Computed values

According to ωB97M-V//ωB97X-D3(BJ), the gas-phase dissociation GaH2(NH2)⁻ → GaH(NH2)⁻ + H (remark: not checked against measurements; the ion is at best metastable) has a dissociation energy at 0 K of 2.07 eV.

At the RPBE//rev-vdW-DF2 level, the reaction cyclo[C(CHCH2)CHCHCHCH]* → cyclo[C(CHCH)CHCHCHCH]* + H* on Mo(110) (remark: not checked against measurements) shows a reaction energy (each species adsorbed separately) of -0.32 eV.

At the ωB97M-V/SMD//B3LYP-D4 level, aqueous-phase scission of the indium–antimony bond in InCl2(H2O)-SbH2 (a molecular model for InSb) by HF (3 further explicit waters, etchant at 1 mol/L, a path on which the metal first binds the new group) (remark: this method missed its lab check; includes the metal's uptake of water; the metal may hold too few waters) shows a Gibbs energy of the reactant complex relative to the separated reactants (25 °C) of 11.4 kJ/mol, a Gibbs energy of the first transition state relative to the separated reactants (In-F forms, 25 °C) of 31.3 kJ/mol, a Gibbs energy of the first intermediate relative to the separated reactants (with the bond whole and a new group other than water on the metal, 25 °C) of 17.9 kJ/mol, a Gibbs energy of the second transition state relative to the separated reactants (H transfer, 25 °C) of 100.6 kJ/mol, a Gibbs energy of the second intermediate relative to the separated reactants (with the bond whole and a new group other than water on the metal, 25 °C) of 44.4 kJ/mol and a Gibbs energy of the product complex relative to the separated reactants (25 °C) of 32.1 kJ/mol.

According to PBE0-D3(BJ), the gas-phase reaction In(NMe2)2 → In(NMe2) + NMe2 (remark: not checked against measurements) has a bond dissociation enthalpy at 298 K of 62.7 kJ/mol and a reaction entropy at 298 K and 1 bar of 165 J/(mol K).

At the rev-vdW-DF2 level, the reaction Nb(CH3)3Cl2(g) + 37/4 SiH2Cl2(g) → NbSi2(s) + 17/4 SiCl4(g) + 3 SiH3CH3(g) + 3 H2(g) + 7/2 HCl(g) (remark: this method missed its lab check, putting depositions too far uphill) shows an electronic reaction energy of -1.27 eV, a reaction free energy with each gas at 1 bar (200 °C) of -2.49 eV, a reaction free energy with each gas at 1 bar (300 °C) of -2.71 eV and a reaction free energy with each gas at 1 bar (400 °C) of -2.94 eV.

According to PBEsol, CSL Σ3 asymmetric tilt grain boundary (22-1)/(001), common axis [1-10], in fcc silver (remark: not checked against measurements) has a work of separation of 1.82 J/m².

According to ωB97X-D3(BJ), the metathesis reaction WOCl4 + AlH(CH3)2 → WH(O)Cl3 + Al(CH3)2Cl in the gas phase has a W-H distance (new bond in the first product) of 1.69 Å, a W-H Mayer bond order (new bond in the first product) of 0.91, a Hirshfeld charge on the W in the first product of 0.64 e, a Al-Cl distance (new bond in the second product) of 2.11 Å, a Al-Cl Mayer bond order (new bond in the second product) of 1.14 and a Hirshfeld charge on the Al in the second product of 0.58 e.

According to transition-state theory on r2SCAN+rVV10, H2O adsorbed on a full inhibitor layer of methanesulfonic acid (bound by MeSO3H + OH* → CH3SO3* + H2O; 3.4 per nm²) on a-SiO2 with a surface OH coverage of 4.1 per nm² (1.45 nm² cell, gas at 10 Pa) (remark: this method missed its lab check on layers' densities and losses; one patch of a glass that a learned potential made; the slab has a lower form) has a log10 of the equilibrium fractional coverage by the intact molecule, ignoring reactions (250 °C) of -5.8.

According to RPBE//rev-vdW-DF2, Al(CH3CH(CH2)CH3)2 adsorbed on Al-terminated θ-CuAl2(001) (remark: the same calculation in rev-vdW-DF2 missed its lab check) has a formation energy (against Al(s), CH4(g) and H2(g)) of 6.45 eV.

At the transition-state theory on optB88-vdW//r2SCAN+rVV10 level, Mo(CO)6 adsorbed on a full inhibitor layer of ethanol (bound by EtOH + OH* → C2H5O* + H2O; 5.4 per nm²), less one molecule per cell, on a-Al2O3 with a surface OH coverage of 7.2 per nm² (1.11 nm² cell, gas at 10 Pa) (remark: not checked against measurements; one patch of a glass that a learned potential made; the slab has a lower form; with estimated vibrations) shows a log10 of the equilibrium fractional coverage by the intact molecule, ignoring reactions (250 °C) of -5.1.

According to rev-vdW-DF2, the decomposition of chemisorbed or physisorbed PF2 to surface-bound PF and F on Co/Si-terminated CoSi(100) (remark: not checked against measurements) has a reaction energy (each species adsorbed separately) of -0.38 eV.

At the r2SCAN+rVV10 level, the reaction Mg(PMe3)* + 2 F* → Mg vacancy + MgF2(PMe3)(g) at a top Mg atom (originally bonded to 5 F) on MgF2(110) (1.58 nm² cell) (remark: not checked against measurements) shows a desorption energy of the etch product of 6.50 eV.

At the rev-vdW-DF2 level, Ru(cyclo[CH2CHCHCHCHCH])(CO)3 adsorbed on Ru(0001) precovered with 10.1 O per nm² (1.59 nm² cell) (remark: this method missed its lab check on clean surfaces; an adsorbed state may be short-lived) shows a change in adsorption energy from the clean surface (positive if weaker) of 2.57 eV.

At the ωB97M-V//ωB97X-D3(BJ) level, the gas-phase dissociative ionization e⁻ + AsH2(SMe) → AsH(SMe) + H⁺ + 2 e⁻ (remark: not checked against measurements) shows a thermochemical threshold energy at 0 K of 16.29 eV.

According to HISS, amorphous indium gallium zinc oxide (In:Ga:Zn = 4:1:1 in atomic ratio) with interstitial oxygen (at a site where it rests at charge 0 as a peroxide ion, with O bonded to In at 2.12 Å, Ga at 2.18 Å, and O bonded to Zn at 1.97 Å, In at 2.12 Å) (remark: a learned potential made the glass; not checked against measurements, and a related check on crystals missed; one site in one model; includes a lasting rearrangement of the glass) has a transition level below conduction band (0/-2) of 1.58 eV and a transition level above valence band (0/-2) of 1.53 eV.

According to r2SCAN+rVV10, Pt(MeCp)Me3 adsorbed on bare θ-TaN(0001), ending in Ta (coverage 1.12 per nm², intact) (remark: partly dissociated, with a bond stretched by over 18%; the surface is metastable, as it has a lower form; at best metastable, as a reacted form is lower in r2SCAN+rVV10) has a shortest bond from adsorbate C to surface Ta of 2.10 Å, a shortest bond from adsorbate H to surface Ta of 2.04 Å, a largest change in Pt-C bond length on adsorption of 1.293 Å, a largest change in C-C bond length on adsorption of 0.130 Å and a largest change in C-H bond length on adsorption of 0.072 Å.

At the HSE06 on r2SCAN geometries level, a Zn atom (bonded to 4 O at 1.89 to 2.08 Å) in amorphous InGaZnO4 (defect-free, quenched sample 8) (remark: such values missed their lab check; a learned potential made the glass) shows a quadrupole coupling C_Q of ⁶⁷Zn of 21.6 MHz.

According to r2SCAN+rVV10, the reaction O-H* + MoO2Cl2 → O-MoO2Cl* + HCl at a full inhibitor layer of butylphosphonic acid (bound by BuPO3H2 + OH* → PC4H10O3* + H2O; 3.3 per nm²), less one molecule per cell, on a-HfO2 with a surface OH coverage of 6.7 per nm² (1.19 nm² cell) (remark: one patch of a glass that a learned potential made) has a Bader charge of the reacting O atom at the transition state of -1.24 e, a Bader charge of the reacting H atom at the transition state of 0.43 e, a Bader charge of the reacting Mo atom at the transition state of 2.62 e and a Bader charge of the reacting Cl atom at the transition state of -0.49 e.

At the HSE06 on r2SCAN+rVV10 geometries level, an unsupported (001) nanosheet of 3 cation layers taken from the Pbcn polymorph of GeO2 (isostructural with α-PbO2) (indexed on a 4.3 × 5.3 × 4.8 Å cell, bare) (remark: not checked against measurements) shows an energy of the crystal that it was cut from relative to the bulk rutile (P42/mnm) phase of 114.9 meV per cation.

At the HSE06 level, a F–vacancy defect pair (F_O–V_Ga) in beta-gallium sesquioxide (charge +1, spin 3/2, on the Ga site with 4 O at a mean 1.84 Å and the O site with 3 Ga at a mean 1.91 Å, about Cs symmetry, nucleus: Ga with 6 O at 1.91 to 2.06 Å, 3.42 Å from the atom with the most spin, mean of 2 alike) (remark: the ground state is unsure; the sign means little, as η is near 1) shows a quadrupole coupling eQVzz/h of ⁶⁹Ga of 10.8 MHz and a field-gradient asymmetry η of 0.94.

According to r2SCAN+rVV10//rev-vdW-DF2, cubic Sc4C3 (I-43d) (remark: not checked against measurements; counts from a magnetic state of an element, which rev-vdW-DF2 finds nonmagnetic) has a harmonic free energy of formation at 200 °C of -0.691 eV/atom, a harmonic free energy of formation at 300 °C of -0.689 eV/atom and a harmonic free energy of formation at 400 °C of -0.688 eV/atom.

At the B3LYP-D4/C-PCM with no outer waters level, [Ga(NH3)3(OH)(H2O)2]²⁺ in aqueous solution (octahedral, singlet) shows a O-H bond length of the most positive H of 0.973 Å, a zero-point energy of 470.7 kJ/mol and a coordination number of Ga of 6.

According to rev-vdW-DF2, CH2C(O)CO* on Cu(111) has a net Bader charge on the adsorbate of -0.60 e, a work function change on adsorption (one adsorbate per 0.9 nm²) of 0.16 eV and a highest harmonic wavenumber of the adsorbate of 3107 cm-1.

At the B2GP-PLYP-D3(BJ)//ωB97X-D3(BJ) level, gaseous LaCl2(SMe) (name: dichloro(methanethiolato)lanthanum) (remark: not checked against measurements) shows a vertical ionization energy of 9.17 eV, an adiabatic ionization energy (the cation is rearranged) of 8.28 eV, a vertical electron affinity of 1.20 eV, an adiabatic electron affinity of 1.31 eV and an anion vertical detachment energy of 1.38 eV.

At the r2SCAN+rVV10 level, a short-circuited Mo(110)/wurtzite Al0.67Sc0.33N(0001)/Mo(110) capacitor (8 cation planes thick, ordered alloy with zigzag chains of the rarer cation, bcc Mo strained to fit the film, abrupt single-domain model, at the interface that the polarization points away from) (remark: not checked against measurements) shows an areal density of contacts from the film's Sc to the electrode's Mo of 15.7 per nm², a shortest length of contacts from the film's Sc to the electrode's Mo of 2.74 Å and a mean length of contacts from the film's Sc to the electrode's Mo of 3.28 Å.

At the LAK on r2SCAN geometries level, a Zn atom (bonded to 4 O; 3.81 Å from the defect) at an O vacancy holding one H (charge -1; as H on metal; the missing O was bonded to 2 In and 2 Zn; nearest metals Zn at 1.9 Å, In at 2.1 Å, In at 2.1 Å, Zn at 2.5 Å and In at 3.2 Å) in a-In–Ga–Zn–O with cation ratio In:Ga:Zn = 5:1:6 (remark: such values missed their lab check; a learned potential made the glass; it may ionize in a larger cell; metals trap two of the electrons, and in HSE06 such forms are almost never as stable as charge +1; the sign means little, as η is near 1) shows a quadrupole coupling C_Q of ⁶⁷Zn of -22.6 MHz.

At the transition-state theory on r2SCAN-D4//PBE0-D3(BJ) with Lindemann falloff level, the gas-phase reaction SiF3N(CH3)2 → CH3NCH2 + SiHF3 (remark: the same calculation in ωB97M-V missed its lab check on main-group rates) shows a log10 of the rate constant in s⁻¹ (300 °C, in 100 Pa of N2) of -15.4.

According to r2SCAN+rVV10, the reaction Si-O + H2O → Si-OH + H-O of one molecule with one Si-O bond in borophosphosilicate glass with three B and two P to 14 Si (modelled as Si28B6P4O75) (at one 1.62 Å bond picked for a low transition state, with the attacked Si bonded to 4 O, and the leaving O to 2 Si at an angle of 144° to the bond) (remark: the glass is a bond-switching model) has a zero-point correction to the energy of the molecule beside the bond before it reacts (relative to the free gas and the empty glass) of 0.07 eV, a zero-point correction to the transition-state energy (relative to the free gas and the empty glass) of -0.02 eV and a zero-point correction to the reaction energy (from the free gas and the empty glass) of 0.10 eV.

At the PBEsol level, interstitial N at the coincidence interface of Si-terminated CoSi2(111) with β-Si3N4(0001) (one solute atom per 0.49 nm², matched at 4:1 surface cells, rotated by 0°, Si3N4 strained by -1.2% and -1.2%) (remark: not checked against measurements; an idealized interface, with no sites tried inside the Si3N4) shows a segregation energy from an interstitial site in bulk CoSi2 (negative if bound) (most stable site) of -1.67 eV.

According to r2SCAN, a free-standing 2.95 nm thick (110) film of RuAl (Pm-3m) (14 atomic layers, with 7.9 H atoms/nm² adsorbed in an ordered layer on the top face) (remark: not checked against measurements; for the clean film: magnetic here, unlike the bulk, perhaps spuriously) has an adsorption energy per H atom (against ½ H2, negative if bound, without zero-point energy) of -0.79 eV.

At the TASK level, an O vacancy near the interface of HfO2 on Si(001) (6.6 Å into the amorphous HfO2 from interface 2, the lower (001) face of Si against HfO2, at a site bonded to 3 Hf) (remark: one site in one model; a metastable level in HSE06; the same calculation in HSE06 missed its lab check) shows a transition level above valence band of Si (+1/0) of 1.00 eV.

According to LDA, nitrogen-doped HfO2, monoclinic P21/c polymorph, 3.12% anion-site substitution, 1.56% of O sites vacant as compensation (clamped to the polar phase's (111) plane at 0% biaxial strain, in its own lowest orientation, Hf32O61N2 cell) (remark: not checked against measurements; the monoclinic phase is strongly distorted) has a shortest edge of the pseudocubic cell of 5.018 Å, a middle edge of the pseudocubic cell of 5.120 Å and a longest edge of the pseudocubic cell of 5.323 Å.